We ran SCAN on tetragonal K1 Mn1 Se2 (I-4m2) and found that its density of states within about 0.2 eV of the Fermi energy is 0.387 states/eV per atom, its average Fermi velocity is 3.682 10⁵ m/s, its electron spin polarization in an energy window around E<sub>F</sub> is 100 % and its largest atomic spin magnetic moment is 4.068 μB. When tetragonal N3 Nb2 Ti2 (I4/mmm) (on the lattice of Ti2Mo2N3) is calculated with HSE, the density of states within about 0.2 eV of the Fermi energy is 0.363 states/eV per atom. When trigonal Hf1 Se6 Ti1 Zr1 (P312) is calculated with LDA, the density of states within about 0.2 eV of the Fermi energy is 0.228 states/eV per atom. We ran LDA on tetragonal Ir1 Ti5 (P4/mmm) and found that its density of states within about 0.2 eV of the Fermi energy is 1.290 states/eV per atom. We ran GGA-PBEsol on cubic Sc1 W4 Zr1 (F-43m) (-1.5% biaxial strain in the (111) plane) and found that its density of states within about 0.2 eV of the Fermi energy is 0.652 states/eV per atom, its strain energy is 9.355 meV/atom and its average in-plane stress (tensile positive) is -5.649 GPa. We ran r2SCAN+rVV10 on monoclinic Co1 Mn1 P4 (P2/m) and found that its density of states within about 0.2 eV of the Fermi energy is 0.145 states/eV per atom, its electron spin polarization in an energy window around E<sub>F</sub> is -36.17 % and its largest atomic spin magnetic moment is 0.706 μB. We ran SCAN on cubic Au1 Ca2 Cu1 (Fm-3m) and found that its density of states within about 0.2 eV of the Fermi energy is 0.684 states/eV per atom and its average Fermi velocity is 6.362 10⁵ m/s. When HfCrAg (P4/nmm) is calculated with optB88-vdW, the density of states within about 0.2 eV of the Fermi energy is 0.672 states/eV per atom. When tetragonal Mo1 Ni1 Ru2 (P4/mmm) is calculated with GGA-PBEsol, the density of states within about 0.2 eV of the Fermi energy is 0.682 states/eV per atom, the average Fermi velocity is 4.511 10⁵ m/s, the Voigt–Reuss–Hill shear modulus is 158.7 GPa, the modulus of elasticity (Hill average) is 405.6 GPa, the elastic stiffness constant C<sub>11</sub> is 470.1 GPa and the elastic stiffness constant C<sub>12</sub> is 194.1 GPa. We ran rSCAN on rhombohedral N1 Zn1 Zr2 (R3m) (on the lattice of MgZr2N) and found that its density of states within about 0.2 eV of the Fermi energy is 0.596 states/eV per atom and its average Fermi velocity is 3.542 10⁵ m/s. When orthorhombic ordered TiRh<sub>2</sub>Si<sub>0.5</sub>Ge<sub>0.5</sub> (Cmmm) is calculated with OFR2, the density of states within about 0.2 eV of the Fermi energy is 0.382 states/eV per atom. When monoclinic F5 Si1 Te2 (C2/m) is calculated with GAM, the density of states within about 0.2 eV of the Fermi energy is 0.218 states/eV per atom. We ran GGA-PBEsol on trigonal Cr2 Mo1 N4 V1 (P3m1) (+0.8% biaxial strain in the (0001) plane) and found that its density of states within about 0.2 eV of the Fermi energy is 0.546 states/eV per atom, its strain energy is 2.453 meV/atom and its average in-plane stress (tensile positive) is 5.769 GPa. We ran GGA-PBEsol on orthorhombic ordered Sn<sub>0.25</sub>Si<sub>0.25</sub>Ge<sub>0.5</sub> (Fmm2) (+4.5% biaxial strain in the (010) plane, other dimensions held) and found that its density of states within about 0.2 eV of the Fermi energy is 0.088 states/eV per atom, its strain energy is 40.49 meV/atom and its average in-plane stress (tensile positive) is 5.072 GPa. We ran r²SCAN on rhombohedral ordered Nb<sub>0.5</sub>Ta<sub>0.5</sub>C (R-3m) and found that its density of states within about 0.2 eV of the Fermi energy is 0.329 states/eV per atom, its average Fermi velocity is 7.681 10⁵ m/s, its direction-averaged ω<sub>p</sub> is 7.221 eV, its intraband plasma energy for polarisation parallel to the basal plane is 7.465 eV, its ω<sub>p</sub> ∥ c is 6.708 eV and its ρ<sub>0λ</sub> averaged over transport directions is 8.135 10⁻¹⁶ Ω m². We ran r2SCAN+rVV10 on MoTiCN (R3m) (at 7.5 GPa) and found that its density of states within about 0.2 eV of the Fermi energy is 0.357 states/eV per atom and its average Fermi velocity is 5.666 10⁵ m/s. When cubic Cd1 Nd1 Ni4 (F-43m) is calculated with GGA-PBEsol (remark: doubtful), the density of states within about 0.2 eV of the Fermi energy is 1.581 states/eV per atom and the electron spin polarization in an energy window around E<sub>F</sub> is 70.73 %. We ran LDA on orthorhombic Cu5 Ru1 (Cmmm) and found that its density of states within about 0.2 eV of the Fermi energy is 0.828 states/eV per atom. We ran GGA-PBEsol on orthorhombic Si2 Ta1 (Cmcm) and found that its density of states within about 0.2 eV of the Fermi energy is 0.422 states/eV per atom. When tetragonal Al1 Au6 Mo1 (P4/mmm) is calculated with PBEsol+SOC (remark: not the ground state; doubtful: the run may have ended in a false, metastable or unconverged electronic or spin state), the density of states within about 0.2 eV of the Fermi energy is 0.902 states/eV per atom and the largest atomic spin magnetic moment is 0.004 μB. When orthorhombic La2 Pt1 Zn1 (Amm2) is calculated with LDA, the density of states within about 0.2 eV of the Fermi energy is 0.935 states/eV per atom and the average Fermi velocity is 2.703 10⁵ m/s. We ran AM05 on orthorhombic Cu1 Nb1 Ni1 Ru1 (Pmmm) (remark: doubtful: the average over energy may be far from the value at the Fermi level itself, and can even change the other way) and found that its density of states within about 0.2 eV of the Fermi energy is 0.264 states/eV per atom. When tetragonal Ag2 Mn1 Pb1 Se4 (I-42m) is calculated with LDA, the density of states within about 0.2 eV of the Fermi energy is 0.488 states/eV per atom, the electron spin polarization in an energy window around E<sub>F</sub> is 36.80 % and the largest atomic spin magnetic moment is 3.572 μB. When YCo2SiP (I4mm) is calculated with HISS, the density of states within about 0.2 eV of the Fermi energy is 0.262 states/eV per atom, the electron spin polarization in an energy window around E<sub>F</sub> is 3.48 % and the largest atomic spin magnetic moment is 0.950 μB.